Relaxed structures from a DFT study of NbBr5 adsorbed on Si-terminated NbSi2(10-12) precovered with 7.8 Cl per nm²

They can include metastable forms and reference structures, such as a clean host or a free molecule. Learned potentials proposed many of the starting structures, and made any amorphous part.

A slab (Br5Cl12Nb28Si60, net moment 0.4 μB), relaxed in rev-vdW-DF2 with the first 45 atoms held:
105
Lattice="14.3393 0 0 -4.658 10.7008 0 0 0 27.5" pbc="T T F"
Si 10.837 1.617 6
Si 6.56 2.243 6.037
Si -0.275 5.184 6
Si 9.787 5.81 6.037
Si 2.952 8.751 6
Si -1.325 9.377 6.037
Si 13.782 0.504 6.487
Si 2.67 4.071 6.487
Si 5.897 7.638 6.487
Nb 8.364 0.541 6.881
Si 4.105 1.081 6.863
Nb 11.592 4.108 6.881
Si 7.332 4.648 6.863
Nb 0.479 7.674 6.881
Si 10.559 8.215 6.863
Nb 0.284 2.986 7.313
Nb 3.511 6.553 7.313
Nb 6.738 10.12 7.313
Nb 1.702 0.082 7.744
Nb 4.929 3.648 7.744
Nb 8.156 7.215 7.744
Si 9.119 3.031 7.763
Si -1.993 6.598 7.763
Si 1.234 10.165 7.763
Si 12.238 1.901 8.138
Si 1.126 5.468 8.138
Si 4.353 9.035 8.138
Si 6.803 2.023 8.588
Si 2.526 2.649 8.626
Si 10.03 5.59 8.588
Si 5.753 6.216 8.626
Si -1.082 9.157 8.588
Si 8.981 9.783 8.626
Si 9.748 0.911 9.076
Si -1.364 4.478 9.076
Si 1.863 8.045 9.076
Nb 4.331 0.947 9.47
Si 0.071 1.487 9.451
Nb 7.558 4.514 9.47
Si 3.298 5.054 9.451
Nb 10.785 8.081 9.47
Si 6.525 8.621 9.451
Nb 10.589 3.393 9.901
Nb -0.523 6.96 9.901
Nb 2.704 10.526 9.901
Nb 12.001 0.493 10.33
Si 5.07 3.44 10.322
Nb 0.9 4.042 10.331
Si 8.349 7.001 10.337
Nb 4.107 7.624 10.325
Si -2.78 10.573 10.322
Si 8.179 2.294 10.683
Si 11.434 5.863 10.69
Si 0.33 9.398 10.746
Si 9.211 9.54 11.085
Si 12.854 3.075 11.197
Si 5.931 5.984 11.19
Si 1.697 6.664 11.196
Si 2.712 2.405 11.278
Si 4.963 10.188 11.324
Si 5.725 1.352 11.642
Si -2.102 8.453 11.722
Si 8.936 4.905 11.779
Nb 3.536 4.986 11.948
Nb 0.292 1.33 12
Si 10.297 1.857 12.036
Nb 6.822 8.537 12.006
Si -0.704 5.437 12.089
Si 2.48 9.099 12.103
Nb 6.563 3.771 12.394
Nb 3.37 0.173 12.458
Nb 9.791 7.375 12.523
Nb 11.204 4.39 12.793
Nb 7.915 0.897 12.851
Si 1.265 4.267 12.89
Si 4.042 7.478 12.984
Nb 0.159 7.916 12.996
Si 7.377 6.328 13.082
Si 12.302 1.846 13.221
Si -3.665 9.816 13.168
Si 4.187 2.774 13.272
Si 8.219 10.294 13.346
Si -2.25 6.664 13.451
Si 8.905 3.177 13.568
Si 0.962 10.502 13.67
Si 2.082 6.306 13.879
Cl 0.861 2.606 14.214
Si 5.58 8.776 14.188
Cl 6.414 5.139 14.639
Cl 12.221 3.353 14.93
Cl -2.344 10.34 14.876
Cl 4.667 10.622 14.872
Cl 6.538 1.355 15.006
Cl -1.224 7.127 15.245
Br 9.415 7.139 15.329
Cl 1.175 9.045 15.282
Cl 3.822 2.906 15.355
Cl 9.061 3.547 15.639
Cl 2.376 5.957 15.929
Br 8.434 10.493 16.047
Cl 5.911 7.998 16.17
Nb 8.431 8.318 17.457
Br 7.808 6.089 18.289
Br -3.716 8.598 18.442
Br 7.102 9.532 19.133

A slab (Br5Cl12Nb28Si60), relaxed in rev-vdW-DF2 with the first 45 atoms held:
105
Lattice="14.3393 0 0 -4.658 10.7008 0 0 0 27.5" pbc="T T F"
Si 10.837 1.617 6
Si 6.56 2.243 6.037
Si -0.275 5.184 6
Si 9.787 5.81 6.037
Si 2.952 8.751 6
Si -1.325 9.377 6.037
Si 13.782 0.504 6.487
Si 2.67 4.071 6.487
Si 5.897 7.638 6.487
Nb 8.364 0.541 6.881
Si 4.105 1.081 6.863
Nb 11.592 4.108 6.881
Si 7.332 4.648 6.863
Nb 0.479 7.674 6.881
Si 10.559 8.215 6.863
Nb 0.284 2.986 7.313
Nb 3.511 6.553 7.313
Nb 6.738 10.12 7.313
Nb 1.702 0.082 7.744
Nb 4.929 3.648 7.744
Nb 8.156 7.215 7.744
Si 9.119 3.031 7.763
Si -1.993 6.598 7.763
Si 1.234 10.165 7.763
Si 12.238 1.901 8.138
Si 1.126 5.468 8.138
Si 4.353 9.035 8.138
Si 6.803 2.023 8.588
Si 2.526 2.649 8.626
Si 10.03 5.59 8.588
Si 5.753 6.216 8.626
Si -1.082 9.157 8.588
Si 8.981 9.783 8.626
Si 9.748 0.911 9.076
Si -1.364 4.478 9.076
Si 1.863 8.045 9.076
Nb 4.331 0.947 9.47
Si 0.071 1.487 9.451
Nb 7.558 4.514 9.47
Si 3.298 5.054 9.451
Nb 10.785 8.081 9.47
Si 6.525 8.621 9.451
Nb 10.589 3.393 9.901
Nb -0.523 6.96 9.901
Nb 2.704 10.526 9.901
Nb 11.997 0.514 10.35
Nb 0.913 4.056 10.306
Nb 4.131 7.624 10.301
Si -2.787 10.579 10.334
Si 5.093 3.419 10.362
Si 8.343 7.047 10.371
Si 8.182 2.274 10.683
Si 11.426 5.851 10.71
Si 0.327 9.426 10.704
Si 1.74 6.654 11.127
Si 9.207 9.59 11.134
Si 12.856 3.072 11.206
Si 5.948 5.95 11.185
Si 2.748 2.435 11.28
Si 4.918 10.153 11.284
Si 5.679 1.286 11.695
Si 8.98 4.922 11.715
Si -2.213 8.454 11.76
Nb 0.37 1.383 11.933
Si 10.312 1.77 11.976
Nb 3.561 4.986 11.959
Si -0.777 5.407 12.06
Nb 6.738 8.506 12.077
Si 2.489 9.055 12.159
Nb 3.377 0.141 12.446
Nb 6.55 3.698 12.571
Nb 9.69 7.473 12.659
Nb 7.912 0.886 12.835
Nb 0.082 7.876 12.773
Nb 11.189 4.363 12.854
Si 1.266 4.451 12.881
Si 4.196 7.499 12.885
Si 12.505 0.678 13.004
Si 7.38 6.263 13.085
Si -3.7 9.925 13.222
Si 4.136 2.764 13.309
Si 8.96 3.15 13.368
Si -2.266 6.661 13.528
Si 0.987 10.154 13.702
Si 2.131 6.562 13.846
Cl 0.663 2.804 14.111
Si 8.098 9.353 14.268
Si 5.559 8.82 14.407
Cl 11.992 2.301 14.47
Cl 6.673 2.122 14.699
Cl 6.471 5.253 14.739
Cl -2.236 10.415 14.821
Cl 4.561 10.693 14.896
Cl 9.668 4.084 15.139
Cl -1.019 7.405 15.118
Cl 3.652 2.859 15.357
Br 9.597 7.207 15.499
Cl 1.222 9.929 15.782
Cl 2.24 6.072 15.874
Cl 5.098 7.8 16.14
Br -0.043 0.907 16.707
Nb 8.724 9.3 16.972
Br 6.664 10.54 17.616
Br -3.441 8.864 18.143
Br 7.773 7.447 18.361

A slab (Br5Cl12Nb28Si60), relaxed in rev-vdW-DF2 with the first 45 atoms held:
105
Lattice="14.3393 0 0 -4.658 10.7008 0 0 0 27.5" pbc="T T F"
Si 10.837 1.617 6
Si 6.56 2.243 6.037
Si -0.275 5.184 6
Si 9.787 5.81 6.037
Si 2.952 8.751 6
Si -1.325 9.377 6.037
Si 13.782 0.504 6.487
Si 2.67 4.071 6.487
Si 5.897 7.638 6.487
Nb 8.364 0.541 6.881
Si 4.105 1.081 6.863
Nb 11.592 4.108 6.881
Si 7.332 4.648 6.863
Nb 0.479 7.674 6.881
Si 10.559 8.215 6.863
Nb 0.284 2.986 7.313
Nb 3.511 6.553 7.313
Nb 6.738 10.12 7.313
Nb 1.702 0.082 7.744
Nb 4.929 3.648 7.744
Nb 8.156 7.215 7.744
Si 9.119 3.031 7.763
Si -1.993 6.598 7.763
Si 1.234 10.165 7.763
Si 12.238 1.901 8.138
Si 1.126 5.468 8.138
Si 4.353 9.035 8.138
Si 6.803 2.023 8.588
Si 2.526 2.649 8.626
Si 10.03 5.59 8.588
Si 5.753 6.216 8.626
Si -1.082 9.157 8.588
Si 8.981 9.783 8.626
Si 9.748 0.911 9.076
Si -1.364 4.478 9.076
Si 1.863 8.045 9.076
Nb 4.331 0.947 9.47
Si 0.071 1.487 9.451
Nb 7.558 4.514 9.47
Si 3.298 5.054 9.451
Nb 10.785 8.081 9.47
Si 6.525 8.621 9.451
Nb 10.589 3.393 9.901
Nb -0.523 6.96 9.901
Nb 2.704 10.526 9.901
Nb 12.001 0.498 10.269
Si 5.083 3.434 10.319
Nb 0.902 4.07 10.333
Si 8.331 6.988 10.33
Nb 4.125 7.625 10.284
Si -2.806 10.601 10.339
Si 8.207 2.299 10.689
Si 11.401 5.863 10.695
Si 0.341 9.419 10.701
Si 1.746 6.664 11.135
Si 4.961 10.203 11.122
Si 12.853 3.088 11.202
Si 5.962 5.978 11.202
Si 9.167 9.563 11.229
Si 2.688 2.44 11.322
Si 5.712 1.326 11.75
Si 8.964 4.891 11.822
Si -2.174 8.502 11.76
Nb 0.235 1.363 12.028
Nb 3.581 4.99 11.952
Nb 6.712 8.502 11.986
Si -0.78 5.425 12.052
Si 2.566 8.995 12.13
Si 10.388 1.835 12.196
Nb 3.365 0.187 12.435
Nb 6.61 3.771 12.38
Nb 9.804 7.37 12.435
Si 12.182 0.096 12.842
Nb 7.976 0.796 12.781
Nb 0.151 7.909 12.828
Nb 11.227 4.419 12.915
Si 4.401 7.48 12.872
Si 1.288 4.668 12.977
Si 7.435 6.33 13.126
Si 4.262 2.794 13.245
Si -3.669 9.964 13.254
Si -2.229 6.755 13.492
Si 1.005 10.247 13.5
Si 8.886 3.055 13.689
Si 5.141 9.852 13.731
Si 12.441 2.205 13.759
Si 2.315 6.733 13.896
Cl 0.785 2.864 14.194
Cl 6.573 5.126 14.703
Cl 9.674 8.663 14.737
Cl -2.124 10.698 14.874
Cl 6.758 0.409 15.134
Cl -1.059 7.538 15.118
Cl 4.094 2.845 15.338
Cl 11.524 4.785 15.336
Cl 12.482 1.659 15.781
Cl 8.926 2.945 15.781
Cl 5.468 9.425 15.76
Cl 2.656 6.388 15.931
Br 8.916 6.508 17.413
Br 5.584 6.616 18.314
Br 6.238 3.217 18.354
Nb 7.531 5.202 18.957
Br 9.502 3.755 19.417
Br 7.416 5.939 21.264

A slab (Br5Cl12Nb28Si60), relaxed in rev-vdW-DF2 with the first 45 atoms held:
105
Lattice="14.3393 0 0 -4.658 10.7008 0 0 0 27.5" pbc="T T F"
Si 10.837 1.617 6
Si 6.56 2.243 6.037
Si -0.275 5.184 6
Si 9.787 5.81 6.037
Si 2.952 8.751 6
Si -1.325 9.377 6.037
Si 13.782 0.504 6.487
Si 2.67 4.071 6.487
Si 5.897 7.638 6.487
Nb 8.364 0.541 6.881
Si 4.105 1.081 6.863
Nb 11.592 4.108 6.881
Si 7.332 4.648 6.863
Nb 0.479 7.674 6.881
Si 10.559 8.215 6.863
Nb 0.284 2.986 7.313
Nb 3.511 6.553 7.313
Nb 6.738 10.12 7.313
Nb 1.702 0.082 7.744
Nb 4.929 3.648 7.744
Nb 8.156 7.215 7.744
Si 9.119 3.031 7.763
Si -1.993 6.598 7.763
Si 1.234 10.165 7.763
Si 12.238 1.901 8.138
Si 1.126 5.468 8.138
Si 4.353 9.035 8.138
Si 6.803 2.023 8.588
Si 2.526 2.649 8.626
Si 10.03 5.59 8.588
Si 5.753 6.216 8.626
Si -1.082 9.157 8.588
Si 8.981 9.783 8.626
Si 9.748 0.911 9.076
Si -1.364 4.478 9.076
Si 1.863 8.045 9.076
Nb 4.331 0.947 9.47
Si 0.071 1.487 9.451
Nb 7.558 4.514 9.47
Si 3.298 5.054 9.451
Nb 10.785 8.081 9.47
Si 6.525 8.621 9.451
Nb 10.589 3.393 9.901
Nb -0.523 6.96 9.901
Nb 2.704 10.526 9.901
Nb 12.001 0.499 10.27
Si 5.085 3.433 10.32
Nb 0.902 4.07 10.334
Si 8.332 6.988 10.329
Nb 4.124 7.626 10.283
Si -2.809 10.6 10.339
Si 8.207 2.3 10.691
Si 11.402 5.862 10.695
Si 0.342 9.418 10.7
Si 1.747 6.663 11.135
Si 4.961 10.204 11.123
Si 12.854 3.087 11.202
Si 5.959 5.977 11.201
Si 9.165 9.561 11.228
Si 2.685 2.439 11.317
Si 5.717 1.323 11.744
Si 8.964 4.888 11.826
Si -2.173 8.502 11.761
Nb 0.235 1.361 12.028
Nb 3.581 4.989 11.953
Nb 6.711 8.503 11.984
Si -0.779 5.426 12.055
Si 2.565 8.996 12.131
Si 10.387 1.838 12.2
Nb 3.368 0.189 12.427
Nb 6.609 3.772 12.383
Nb 9.805 7.369 12.435
Si 12.179 0.098 12.844
Nb 7.977 0.797 12.783
Nb 0.153 7.911 12.829
Nb 11.227 4.419 12.915
Si 4.401 7.48 12.87
Si 1.289 4.667 12.981
Si 7.432 6.33 13.119
Si 4.261 2.784 13.236
Si -3.674 9.959 13.256
Si -2.227 6.754 13.497
Si 1.004 10.249 13.504
Si 8.883 3.055 13.701
Si 5.137 9.849 13.732
Si 12.444 2.209 13.757
Si 2.316 6.736 13.897
Cl 0.792 2.86 14.195
Cl 6.582 5.143 14.713
Cl 9.669 8.644 14.745
Cl -2.14 10.685 14.85
Cl 6.766 0.412 15.126
Cl -1.057 7.547 15.117
Cl 4.092 2.853 15.342
Cl 11.507 4.806 15.337
Cl 12.485 1.663 15.78
Cl 8.909 2.972 15.794
Cl 5.452 9.419 15.763
Cl 2.662 6.401 15.933
Br -0.302 10.189 17.916
Br 1.599 1.528 17.973
Br 6.262 2.279 18.365
Nb 3.898 1.75 18.857
Br 3.505 4.198 18.911
Br 3.782 1.226 21.191

A slab (Br5Cl12Nb28Si60), relaxed in rev-vdW-DF2 with the first 45 atoms held:
105
Lattice="14.3393 0 0 -4.658 10.7008 0 0 0 27.5" pbc="T T F"
Si 10.837 1.617 6
Si 6.56 2.243 6.037
Si -0.275 5.184 6
Si 9.787 5.81 6.037
Si 2.952 8.751 6
Si -1.325 9.377 6.037
Si 13.782 0.504 6.487
Si 2.67 4.071 6.487
Si 5.897 7.638 6.487
Nb 8.364 0.541 6.881
Si 4.105 1.081 6.863
Nb 11.592 4.108 6.881
Si 7.332 4.648 6.863
Nb 0.479 7.674 6.881
Si 10.559 8.215 6.863
Nb 0.284 2.986 7.313
Nb 3.511 6.553 7.313
Nb 6.738 10.12 7.313
Nb 1.702 0.082 7.744
Nb 4.929 3.648 7.744
Nb 8.156 7.215 7.744
Si 9.119 3.031 7.763
Si -1.993 6.598 7.763
Si 1.234 10.165 7.763
Si 12.238 1.901 8.138
Si 1.126 5.468 8.138
Si 4.353 9.035 8.138
Si 6.803 2.023 8.588
Si 2.526 2.649 8.626
Si 10.03 5.59 8.588
Si 5.753 6.216 8.626
Si -1.082 9.157 8.588
Si 8.981 9.783 8.626
Si 9.748 0.911 9.076
Si -1.364 4.478 9.076
Si 1.863 8.045 9.076
Nb 4.331 0.947 9.47
Si 0.071 1.487 9.451
Nb 7.558 4.514 9.47
Si 3.298 5.054 9.451
Nb 10.785 8.081 9.47
Si 6.525 8.621 9.451
Nb 10.589 3.393 9.901
Nb -0.523 6.96 9.901
Nb 2.704 10.526 9.901
Nb 12.014 0.488 10.344
Si 5.117 3.468 10.34
Nb 0.883 4.07 10.282
Si 8.32 6.984 10.314
Nb 4.103 7.636 10.306
Si -2.807 10.575 10.301
Si 8.196 2.294 10.718
Si 11.46 5.833 10.704
Si 0.292 9.425 10.705
Si 12.843 3.077 11.147
Si 5.94 5.99 11.113
Si 2.744 2.47 11.214
Si 1.754 6.683 11.205
Si 4.97 10.245 11.207
Si 9.157 9.535 11.258
Si 8.998 4.855 11.723
Si -2.142 8.518 11.72
Si 5.681 1.404 11.757
Nb 0.353 1.407 11.948
Nb 3.528 4.981 12.011
Nb 6.744 8.463 12.016
Si 10.342 1.903 12.14
Si 2.451 9.004 12.098
Si -0.637 5.425 12.184
Nb 3.323 0.258 12.367
Nb 9.824 7.286 12.386
Nb 6.608 3.802 12.488
Si 1.168 3.831 12.85
Nb 7.946 0.862 12.883
Si 12.407 0.858 12.948
Nb 11.304 4.38 12.852
Nb 0.089 7.961 12.943
Si 7.467 6.233 13.152
Si 4.497 9.007 13.205
Si -3.632 9.857 13.211
Si 4.21 2.873 13.288
Si 0.927 10.315 13.418
Si -2.202 6.727 13.528
Si 4.95 6.635 13.569
Si 8.928 3.201 13.711
Si -0.957 2.963 13.817
Si 1.774 6.068 13.756
Cl 7.509 9.748 14.172
Cl 3.127 1.548 14.683
Cl 8.827 6.73 14.812
Cl 5.684 3.569 14.928
Cl 4.609 10.434 14.879
Cl 6.365 0.573 15.128
Cl 11.819 5.515 15.317
Cl -3.632 9.654 15.313
Br -0.279 8.273 15.635
Cl 5.21 6.801 15.677
Cl -0.598 2.552 15.847
Cl 9.122 3.276 15.807
Cl 1.956 5.445 15.769
Br 2.673 8.644 17.507
Nb 0.348 8.49 18.193
Br -1.027 10.499 18.191
Br -0.675 6.314 18.528
Br 0.943 8.741 20.557
